1. AlPSeSi in #156: r2SCAN+D4 formation energy -0.5 eV/atom
2. ordered Mg0.75Zn0.25Se in #215: PBEsol formation energy -1.1 eV/atom
3. Hg2Mg3S6Zn in #156: PBEsol formation energy -0.9 eV/atom
4. CsF6HfLi in #149: SevenNet-0 (machine-learned potential) formation energy -3.4 eV/atom
5. NSnY2 in #166: r2SCAN formation energy -1.3 eV/atom
6. As4In4SZn in #160: PBEsol formation energy -0.3 eV/atom
7. Sr2IrH5 in I4mm: PET-OMAD-S (machine-learned potential) formation energy -0.6 eV/atom
8. Cd3SnTe4 in I-42m: HSE06 (remark: doubtful: it includes the strain energy of another functional's geometry) formation energy -0.4 eV/atom
9. AsLiSr in #194: PET-OMat-S (machine-learned potential) formation energy -1.0 eV/atom
10. Al7Ir in #65: HSE06 (remark: doubtful: it includes the strain energy of another functional's geometry) formation energy -0.3 eV/atom
11. ordered In0.5Al0.5Zr3 in #123: BEEF-vdW formation energy -0.3 eV/atom
12. MnFeAuAl3 in I4/mmm: SCAN+rVV10 (remark: doubtful) formation energy -0.4 eV/atom